Simulation summary

Within optB88-vdW, hexagonal Ta2RuN3 (P-6) is found to have a calculated VBM–CBM gap of 0.0 eV.